First-principles data

Formula	Case	Functional	Remark	Result
the aqueous oxidation of the Ge-H bond of Ge(GeH3)(SiH3)2-H (a cluster model of SiGe) by HO2⁻	3 further explicit waters, etchant at 1 mol/L, one-step oxidation	ωB97M-V/SMD//B3LYP-D4	this method missed its lab check; probably too high, as this functional overestimates saddles with a long O-O bond	electronic energy of the transition state relative to the separated reactants (Ge-O forms, H-O forms, Ge-H breaks and O-O breaks) 84.2 kJ/mol
oxidation of the Ge-Ge bond in the GeH2(GeH3)-GeH3 cluster (a model for germanium) by H2O2 in the presence of HF in aqueous medium	3 further explicit waters, etchant at 1 mol/L, its parts already together, one-step oxidation	ωB97M-V/SMD//B3LYP-D4	this method missed its lab check; probably too high, as this functional overestimates saddles with a long O-O bond	electronic energy of the transition state relative to the separated reactants (2 Ge-O bonds form, Ge-Ge breaks, O-O breaks and 2 H transfers) 125.3 kJ/mol